{"formula": "Hf5C4N", "sg": "I4/m", "case": "(001) surface, 6.9 Å film", "xc": "GGA-PBEsol", "surface energy [J/m²]": 1.93}